Calculated properties

We ran r2SCAN on the GaSrN (1 0 0) surface (P4/nmm, no. 129) (film thickness 7.5 Å) and found that its γ_surf is 0.9 J/m².
We ran BLYP on Fe₄NbZr (F-43m, no. 216) and found that its N(E) within ~0.4 eV of EF is 1.187 states/eV per atom, its spin polarisation near the Fermi level is -13.19 % and its maximum site-projected spin moment is 1.533 Bohr magnetons.
We ran r2SCAN on V substituting for Cr in Sc2CrH6 (Fm-3m) (1 in 4) (remark: doubtful) and found that its maximum site-projected spin moment is 0.629 Bohr magnetons.
We ran LDA on the (001) surface of FePt2 (I41/amd) (5.7 Å film) (remark: doubtful) and found that its spin polarisation near the Fermi level is -38.13 %.
When a nanosheet of SiSTe (P2₁/c, no. 14) (thickness 1 layer) is calculated with vdW-DF-cx (remark: doubtful: it includes the strain energy of another functional's geometry), the formation energy from the elements is -0.3 eV per atom.
When the AgBa₅ (1 0 1) surface (P4/mmm, no. 123) (film thickness 8.1 Å) is calculated with MACE-MPA-0 (machine-learned potential), the γ_surf is 0.3 J/m².
When Sc4InAl (P-6m2) is calculated with r2SCAN, the N(E) within ~0.2 eV of EF is 1.258 states/eV per atom.
When the point defect Sc_{Zr} in AgZr₂S₄ (I4₁/amd, no. 141) (1 of 8 replaced) is calculated with r2SCAN, the N(E) within ~0.4 eV of EF is 0.353 states/eV per atom.
When Al₂Ag₂Y (Cmme, no. 67) is calculated with OFR2, the N(E) within ~0.4 eV of EF is 0.492 states/eV per atom.
We ran PBEsol+D3(BJ) on the point defect I_{S} (5-fold site) in AlRbS₂ (Ama2, no. 40) (1 of 16 replaced) and found that its net spin magnetic moment per cell is 1 Bohr magnetons and its maximum site-projected spin moment is 0.233 Bohr magnetons.
We ran r2SCAN on Ta₂LuLaN₄O₂ (Fmm2, no. 42) and found that its formation energy from the elements is -2.2 eV per atom.
We ran LDA on RhCaSi (P4/nmm, no. 129) and found that its N(E) within ~0.4 eV of EF is 0.537 states/eV per atom.
When the point defect V_{C} (q = 0) (site 1 of 2) in NbTi₅C₂N₄ (P3m1, no. 156) (48-atom host supercell, chemical potentials taken from the elemental phases) is calculated with PET-OMat-S (machine-learned potential), the formation energy E_f is 1.0 eV.
We ran r2SCAN+rVV10 on the (10-10) surface of Mg3ZnAl3Ge2 (P-62m) (17.5 Å film) and found that its N(E) within ~0.2 eV of EF is 0.274 states/eV per atom.
We ran PBEsol on the point defect Cl_{O} (5-fold site) in Ir₂Ba₄O₉ (P-3m1, no. 164) (1 of 18 replaced) and found that its substitution energy is 0.6 eV.
We ran GAM on the point defect V_{F} (q = 0) in a sheet of Sc₂CF₂ (cell size N_atoms = 35) (remark: doubtful) and found that its workfunction is 3.7 eV.
We ran rMS-RPBEl on GaAlNAs (P2221) and found that its N(E) within ~0.4 eV of EF is 0.160 states/eV per atom.
When the point defect Ga_{In} (q = 0) (next to 4 Sb) in GaIn₄As₂Sb₃ (I-4m2, no. 119) (30-atom host supercell, chemical potentials taken from the elemental phases) is calculated with SevenNet-0 (machine-learned potential), the formation energy E_f is -0.1 eV.
We ran r2SCAN+rVV10 on the point defect Ge_{Nb} in scandium niobate (Pnc2, no. 30) (1 of 8 replaced) and found that its substitution energy is 6.6 eV.
We ran LDA on P substituting for Se in a sheet of HfPtS3Se (25% P) (remark: doubtful) and found that its CBM depth below vacuum is 5.8 eV.
When the point defect Al_{Zn} in ZnMgS₂ (Pmn2₁, no. 31) (1 of 16 replaced) is calculated with r2SCAN+rVV10 (remark: doubtful), the net spin magnetic moment per cell is 0.250 Bohr magnetons and the maximum site-projected spin moment is 0.021 Bohr magnetons.
When the point defect Mo_{Ti} in GaTi₂N (P6₃/mmc, no. 194) (1 of 16 replaced) is calculated with rev-vdW-DF2, the N(E) within ~0.4 eV of EF is 0.450 states/eV per atom.
We ran optB88-vdW on the point defect V_{Zn} (q = 0) (next to 3 S and 1 Se) in Zn₃Be₂S₃Se₂ (R3m, no. 160) (cell size N_atoms = 70) (remark: doubtful: the moment doesn't fit the electron count, so bands are partly filled on this k-mesh) and found that its net spin magnetic moment per cell is 1.001 Bohr magnetons and its maximum site-projected spin moment is 0.076 Bohr magnetons.
We ran HSE06 on the Zn₂ZrY (1 1 0) surface (Fm-3m, no. 225) (film thickness 7.2 Å) and found that its calculated E_gap is 0.0 eV.